Simulation summary

compound & space group & case & functional & remark & result \\
\hline
K$_{2}$AuAsS$_{4}$ & P2$_{1}$/m, #11 & Au$_\text{As}^{0}$ defect, vs. pure elements, 32 atoms/cell & DFT-r2SCAN & - & defect formation energy 3.62 eV \\
CsKO2 & C2/c & Ba substituting for K, 1 in 8 & DFT (LDA) & - & calculated widest gap near the Fermi level 1.481 eV; calculated gap between filled and empty levels 0.000 eV \\
Sc10Ge3Te3 & P31m & - & DFT-r2SCAN & - & lattice constant a 8.218 Å; lattice constant c 5.824 Å \\
Mn$_{4}$AlSnC$_{2}$ & P$\bar{6}$m2, #187 & - & DFT-r2SCAN & not the ground state & density of states within about 0.2 eV of the Fermi level 0.492 states/eV per atom; spin polarisation near the Fermi level -46.36 %; largest spin moment on one atom 2.704 μB \\
Mg$_{2}$ZnGa$_{9}$ & P4/mmm, #123 & Sn$_\text{Mg}$ defect, 1 of 4 replaced & DFT-PBEsol & - & density of states within about 0.4 eV of the Fermi level 0.347 states/eV per atom \\
ScAgZn2 & Fm-3m & (110) surface, 4.5 Å film & PET-OMat-S (machine-learned potential) & - & surface energy 1.01 J/m² \\
BaSr5Sn2Te8 & Amm2 & - & DFT-r2SCAN & - & volume 37.9 Å³ per atom \\
NiCo3Ru & Cmcm & - & DFT-r2SCAN & - & net moment 1.37 μB per atom \\
SrCaAu$_{2}$Zn$_{2}$ & P$\bar{3}$m1, #164 & (11$\bar{2}$0) face, slab thickness = 11.3 Å & DFT-r2SCAN & - & density of states within about 0.2 eV of the Fermi level 0.531 states/eV per atom \\
Rh$_{2}$CoSe$_{6}$ & C2/m, #12 & (110) face, slab thickness = 7.2 Å & DFT-PBEsol & - & surface energy 1.24 J/m² \\
Pd13B2 & P-1 & Ga substituting for B, 1 in 4 & DFT-r2SCAN & - & lattice constant a 4.959 Å; lattice constant b 6.432 Å; lattice constant c 7.576 Å; mean distance from the doped site to its 6 nearest neighbours 2.401 Å; change in volume per atom 2.832 % \\
chrome carbide & Cmcm, #63 & In$_\text{Cr}$ defect (site 1 of 2), 1 of 18 replaced & DFT-r2SCAN & - & lattice constant a 2.798 Å; lattice constant b 9.203 Å; lattice constant c 7.092 Å; mean distance from the doped site to its 4 nearest neighbours 2.228 Å; change in volume per atom 3.587 % \\